First-principles data

Formula & Space group & Theory & Elastic constant C13 [GPa] & Elastic constant C33 [GPa] & Elastic constant C44 [GPa] & Poisson's ratio (Hill average) \\
\hline
trigonal PtHf2S4Se2 & P3m1 & rVV10 & 15.37 & 40.20 & 11.83 & 0.243 \\